Simulation summary

Q: What does r2SCAN give for the Σ9 (771)/(-5-57) asymmetric tilt CSL boundary about the [1-10] axis in fcc Al?
A: The largest cavity radius, center to nearest nucleus is 2.19 Å.

Task: estimate the r2SCAN result for the (3 -2 5)//(-4 1 -5) asymmetric boundary (96°) in MnP-structured NiSi (remark: a lower structure may exist).
Answer: radius of the largest sphere containing no nuclei 2.19 Å

Task: estimate the r2SCAN result for the asymmetric 44.4° grain boundary (1 -11 5)/(-1 -1 1) (Σ21) in CsCl-type IrAl.
Answer: radius of the largest sphere containing no nuclei 2.22 Å

Task: estimate the r2SCAN result for the Σ75 (7-51)[11-2] symmetric tilt grain boundary in rock-salt TaC (remark: a lower structure may exist; may depend on the cell's size).
Answer: largest cavity radius, center to nearest nucleus 2.28 Å

Task: estimate the r2SCAN result for the Σ9 (110) twist grain boundary in fcc Rh.
Answer: largest cavity radius, center to nearest nucleus 2.11 Å

Task: estimate the r2SCAN result for the asymmetric 38.8° grain boundary (-8 -11 10)/(16 -5 -2) (Σ95) in bcc Mo.
Answer: radius of the largest sphere containing no nuclei 2.19 Å

Q: What does r2SCAN give for a (20-21) twin boundary in MoP with the WC structure?
A: The largest cavity radius, center to nearest nucleus is 2.15 Å.

Q: What does r2SCAN give for the Σ7 (111) twist grain boundary in fcc Ir?
A: The largest cavity radius, center to nearest nucleus is 1.99 Å.

Q: What does r2SCAN give for the Σ43 (761)[-111] symmetric tilt grain boundary in diamond-cubic Si (remark: may depend on the cell's size)?
A: The largest cavity radius, center to nearest nucleus is 2.69 Å.

Task: estimate the r2SCAN result for the Σ17 (410)[001] symmetric tilt grain boundary in fluorite NiSi2 (remark: a lower structure may exist).
Answer: largest cavity radius, center to nearest nucleus 2.57 Å

Task: estimate the r2SCAN result for the Σ85 (920)[001] symmetric tilt grain boundary in fcc Cu.
Answer: largest cavity radius, center to nearest nucleus 2.05 Å

Q: What does r2SCAN give for the Σ7 (321)[-111] symmetric tilt grain boundary in CsCl-type NiAl?
A: The largest cavity radius, center to nearest nucleus is 1.91 Å.